Calculations on BeAg2GeTe3Se (P1) (+3% biaxial strain parallel to (001), zero out-of-plane strain) with DD-RSH-CAM yield a calculated energy band gap of 1.3 eV.

Calculations on Pb3Si (Pmma) with SevenNet-l3i5 (machine-learned potential) (remark: doubtful: it relaxed to a cell whose proportions differ from the given one's by over 8%; without LO-TO splitting) yield a highest optical phonon frequency at Γ of 267 cm-1.